{"compound": "P3_221 SiO2(10-10)/F-43m ZnS(110) interface", "method": "r²SCAN+rVV10", "shortest distance across [Å]": 1.88}
{"compound": "Ba8As3P2", "space_group": "P2/m", "method": "r²SCAN+rVV10", "energy above hull [meV/atom]": 94, "cohesive energy [eV/atom]": 3.80, "density [g/cm³]": 4.28}
{"compound": "P2_1/c La2Si2O7(011)/P4/nmm BiOF(001) interface", "method": "r²SCAN+rVV10 with HSE06 band edges", "remark": "this method missed its lab check", "conduction offset (film less substrate) [eV]": 4.38}
{"compound": "LaTa3O9", "space_group": "C2/m", "system": "W-on-Ta substitution, site 4i at 0.25 0 0.73, in the growth that favours it most", "method": "r²SCAN with HSE06 band edges", "remark": "further charges may be stable", "formation energy with Fermi level at valence band top (charge +1) [eV]": -2.96, "formation energy with Fermi level at valence band top (charge 0) [eV]": 0.25, "formation energy with Fermi level at valence band top (charge -1) [eV]": 4.25}